{"compound": "Mg₂SnZn₂Te₅", "space_group": "I4̄m2", "method": "DFT (r2SCAN)", "volume [Å³/atom]": 33.7}